First-principles data

r2SCAN+rVV10 run on α-cristobalite SiO2(101) surface with 4.9 single silanol groups/nm², reaction O-H* + O-AlMe2* → (O)2AlMe* + CH4 (later ligand exchange; following O-H* + AlMe3 → O-AlMe2* + CH4; the grafted Al is bonded to one O and one OH of the surface), periodic cell with a 1.63 nm² cross section finished: E_HOMO (slab, vs. vacuum, before reaction) = -6.67 eV, vacuum-aligned lowest empty level of the slab before the surface reaction = -1.56 eV, change in the slab's outward dipole per supercell on going from the initial surface to the saddle point = 0.23 e Å
r2SCAN+rVV10 run on a-Si3N4 surface at coverages of 4.3 nm⁻² for NH2 and 4.3 nm⁻² for NH, etch step (*N)3SiF + HF(g) + HF(g) → (*N)2SiF2 + *NH + HF(g) (HF breaking the Si-N back bond, with a second HF as the proton's relay), reacting Si: initial d(Si-F) = 1.60 Å, d(Si-N) = 1.73, 1.76, 1.78 Å, 1.78 Å bond broken, 1.16 nm² supercell (remark: its edge-sharing tetrahedra may be unusually reactive; one patch of a glass that a learned potential made; one site of one small amorphous model; the surface is metastable, as it has a lower form) finished: top of the slab's occupied states relative to vacuum at the end of the step, with any evolved gas removed = -5.01 eV, lowest unoccupied energy level of the slab relative to vacuum after the reaction step and removal of any gaseous product = -1.09 eV, change in perpendicular dipole moment per cell from the starting surface to the end of the step (positive towards the vacuum, any evolved gas removed) = -0.06 e Å